DFT results

As2Cl2SnV (space group #10)
functional: r2SCAN meta-GGA
remark: doubtful: it includes the strain energy of another functional's geometry
formation enthalpy: -0.56 eV per atom

rock-salt NSc
functional: DFT (PBEsol)
formation enthalpy: -2.38 eV per atom
lab value: formation enthalpy -75 kcal/mol, or -1.63 eV/atom (298 K)

MnNiB2P2 (space group Pm)
functional: DFT (PBEsol)
formation enthalpy: -0.10 eV per atom

FeSi-type RuSi (space group #198)
functional: DFT-LDA
formation enthalpy: -0.67 eV per atom
lab value: RuSi (phase not stated): formation enthalpy -67 kJ/mol (298 K)

HgSSnTe (space group #123)
functional: DFT (PBE)
formation enthalpy: -0.16 eV per atom

HfCo2PdSi4 (space group Pm)
functional: DFT (PBE)
formation enthalpy: -0.42 eV per atom

GeHfO8SiZr (space group #2)
functional: DFT-LDA
formation enthalpy: -3.12 eV per atom

Cd8Se2Te3S3 (space group Pm)
functional: DFT (PBE)
formation enthalpy: -0.54 eV per atom

MgH4As2O8 (space group P-1)
functional: SevenNet-0 (machine-learned potential)
formation enthalpy: -1.38 eV per atom

Al3Ir2Ti (space group #164)
functional: MACE-MPA-0 (machine-learned potential)
formation enthalpy: -0.49 eV per atom

Pb2SSe (space group #166)
functional: RPBE
remark: doubtful: it includes the strain energy of another functional's geometry
formation enthalpy: -0.45 eV per atom

Hf2SSe3 (space group P3m1)
functional: PET-OMat-S+D3(BJ) (machine-learned potential)
formation enthalpy: -1.43 eV per atom

Si4Ti3Zr (space group #25)
functional: MS2
remark: doubtful: it includes the strain energy of another functional's geometry
formation enthalpy: -0.44 eV per atom

HfZrVN3 (space group Imm2)
functional: DFT (PBEsol)
formation enthalpy: -1.66 eV per atom

CdZn3S3Se (space group R3m)
functional: r2SCAN meta-GGA
remark: doubtful: it includes the strain energy of another functional's geometry
formation enthalpy: -0.88 eV per atom

C2SiTa (space group #186)
functional: DFT (PBE)
formation enthalpy: 0.07 eV per atom